Simulation summary

Ti4AlCN2 (#187) by PBEsol → electronic density of states near the Fermi level (within about 0.2 eV) 0.418 states/eV per atom
Mo2Hf2C3 (#160) by PBEsol → electronic density of states near the Fermi level (within about 0.2 eV) 0.505 states/eV per atom
Sc2GeSe (#63) by SOGGA11 → electronic density of states near the Fermi level (within about 0.2 eV) 0.516 states/eV per atom
CoTi3Cu4 (#99), +1.8% shear strain between [110] and [001] by r²SCAN → electronic density of states near the Fermi level (within about 0.2 eV) 0.954 states/eV per atom, energy relative to the unstrained structure 0.961 meV/atom, τ 1.292 GPa
Au3Mg4 (#139), +1.2% biaxial strain in the (110) plane by HSE06 → electronic density of states near the Fermi level (within about 0.2 eV) 0.272 states/eV per atom, energy relative to the unstrained structure 2.550 meV/atom, average in-plane normal stress (+ tensile, − compressive) 1.663 GPa
MgY2 (#139), +1.5% biaxial strain in the (100) plane by r²SCAN → electronic density of states near the Fermi level (within about 0.2 eV) 1.340 states/eV per atom, average band velocity magnitude at EF 2.178 10⁵ m/s, energy relative to the unstrained structure 2.717 meV/atom, average in-plane normal stress (+ tensile, − compressive) 0.917 GPa
Ni5LiP (#123), +4.5% uniaxial strain along [110], other dimensions held by HSE06 (remark: doubtful: the cell isn't fully relaxed) → electronic density of states near the Fermi level (within about 0.2 eV) 0.307 states/eV per atom, spin polarization near EF -14.28 %, largest atomic spin magnetic moment 0.965 μB, energy relative to the unstrained structure -2.147 meV/atom, σ (uniaxial, tension positive) 9.651 GPa
Zr6AgAu (Pm-3) by PBEsol → electronic density of states near the Fermi level (within about 0.2 eV) 1.167 states/eV per atom
MnIrZn4 (#71) by HSE12 (remark: not the ground state) → electronic density of states near the Fermi level (within about 0.2 eV) 0.170 states/eV per atom, spin polarization near EF 20.91 %, largest atomic spin magnetic moment 4.379 μB
AuAgPd2In2 (#156), +3% biaxial strain in the (0001) plane, other dimensions held by PBEsol → electronic density of states near the Fermi level (within about 0.2 eV) 0.399 states/eV per atom, average in-plane normal stress (+ tensile, − compressive) 8.281 GPa
Sn3Te4 (#166), +1.5% biaxial strain in the (0001) plane by rVV10 → electronic density of states near the Fermi level (within about 0.2 eV) 0.376 states/eV per atom, energy relative to the unstrained structure 2.819 meV/atom, average in-plane normal stress (+ tensile, − compressive) 0.850 GPa
Rh2RuAl4 (#160) by r2SCAN+rVV10 (remark: doubtful: the average over energy may be far from the value at the Fermi level itself, and can even change the other way) → electronic density of states near the Fermi level (within about 0.2 eV) 0.579 states/eV per atom
L10 AuCu (#123), -0.8% uniaxial strain along [110] by WC → electronic density of states near the Fermi level (within about 0.2 eV) 0.300 states/eV per atom, energy relative to the unstrained structure 0.204 meV/atom, σ (uniaxial, tension positive) -0.566 GPa
ordered Si0.5Sn0.25Ge0.25 (#12) by LAK (remark: doubtful: a label or description may not fit the structure that was computed) → electronic density of states near the Fermi level (within about 0.2 eV) 0.442 states/eV per atom
L12 PdCu3, +1.5% uniaxial strain along [110], other dimensions held by r²SCAN (remark: doubtful: the k-mesh, or the interpolation on it, may be too coarse) → electronic density of states near the Fermi level (within about 0.2 eV) 0.360 states/eV per atom, average band velocity magnitude at EF 7.276 10⁵ m/s
Hf2TaSe6 (#148), -1.6% biaxial strain in the (0001) plane by rev-vdW-DF2 → electronic density of states near the Fermi level (within about 0.2 eV) 0.369 states/eV per atom, energy relative to the unstrained structure 5.844 meV/atom, average in-plane normal stress (+ tensile, − compressive) -2.475 GPa